formula	space group	functional	result
FeGe2Zr2	C2/m	r2SCAN	plasma frequency 2.00 eV; rms Fermi velocity 2.56 ×10⁵ m/s; resistivity times mean free path 34.2 ×10⁻¹⁶ Ω m²; lowest plasma frequency 1.83 eV; highest plasma frequency 2.12 eV; resistivity times mean free path along best axis 30.7 ×10⁻¹⁶ Ω m²
PbS2Ta	P6_3/mmc	r2SCAN	plasma frequency 4.47 eV; rms Fermi velocity 7.44 ×10⁵ m/s; resistivity times mean free path 22.1 ×10⁻¹⁶ Ω m²; lowest plasma frequency 2.69 eV; highest plasma frequency 5.14 eV; resistivity times mean free path along best axis 17.4 ×10⁻¹⁶ Ω m²
BaCu3Se3	Pm-3n	r2SCAN	plasma frequency 2.84 eV; rms Fermi velocity 5.36 ×10⁵ m/s; resistivity times mean free path 32.9 ×10⁻¹⁶ Ω m²
TlSr4Al2O9	I4/mmm	r2SCAN	plasma frequency 1.78 eV; rms Fermi velocity 2.58 ×10⁵ m/s; resistivity times mean free path 44.2 ×10⁻¹⁶ Ω m²; lowest plasma frequency 0.07 eV; highest plasma frequency 2.18 eV; resistivity times mean free path along best axis 29.5 ×10⁻¹⁶ Ω m²